DFT (r2SCAN) predicts that tetragonal CoH<sub>5</sub>Mg<sub>2</sub> has a mean atomic volume of 8.0 Å³/atom. r2SCAN+rVV10 predicts that PdB2S4O16 (space group P-1) has a specific isochoric heat capacity c<sub>v</sub> at T = 298 K of 0.642 J g⁻¹ K⁻¹. DFT (r2SCAN) predicts that NbO<sub>12</sub>P<sub>4</sub> (space group No. 15) has a √⟨u²⟩ per Cartesian component for Nb at 298 K of 0.074 Å, a √⟨u²⟩ per Cartesian component for P at 298 K of 0.082 Å and a √⟨u²⟩ per Cartesian component for O at 298 K of 0.113 Å. r2SCAN + spin-orbit coupling predicts that hole transport in ZrAl<sub>8</sub>C<sub>7</sub> (zirconium aluminum carbide) (space group No. 166) (remark: The undoped crystal's own electrons and holes change the coefficient by 10 μV/K or more up to 10²⁰ per cm³ at 300 K, up to 10²¹ at 600 K and up to 10²¹ at 900 K, and the second set's often at heavier doping and lower temperature too. Those values, of which some even have their sign reversed, hang on the overlap, and on giving electrons and holes the same relaxation time. r2SCAN can close a real gap. HSE06 gives these bands a gap of 0.30 eV) has a Seebeck coefficient at 600 K and a carrier concentration of 1e+18 cm⁻³ of -67 μV/K, a Seebeck coefficient at 600 K and a carrier concentration of 1e+19 cm⁻³ of -65 μV/K, a Seebeck coefficient at 600 K and a carrier concentration of 1e+20 cm⁻³ of -48 μV/K and a Seebeck coefficient at 600 K and a carrier concentration of 1e+21 cm⁻³ of 91 μV/K.